{"formula": "Al5P2As2Sb", "sg": "#44", "xc": "revTPSS", "calculated band gap [eV]": 0.9}
{"formula": "In2Cu3Ni", "sg": "#164", "xc": "HISS", "calculated band gap [eV]": 0.0}
{"formula": "B5N4Sb", "sg": "#82", "xc": "HSE12s", "calculated band gap [eV]": 3.6}
{"formula": "TiAs", "sg": "P63/mmc", "case": "+4.5% uniaxial strain along [11-20], other dimensions held", "xc": "r2SCAN", "calculated band gap [eV]": 0.0}